otherwise H-terminated Si(110), reaction AsH3(g) → AsH2* + H* (dissociative adsorption) at two top atoms that face each other across a trough (bare Si and bare Si), surface supercell of 1.25 nm² by r2SCAN+rVV10 -> length of the new As-Si bond in the product 2.40 Å, length of the new H-Si bond in the product 1.49 Å